Simulation summary

Q: What does r2SCAN+rVV10 give for Fr2NaLaBr6 (space group #225)?
A: The average QTAIM charge of Fr is 0.88 e, the average QTAIM charge of Na is 0.87 e, the average QTAIM charge of La is 1.99 e and the average QTAIM charge of Br is -0.77 e.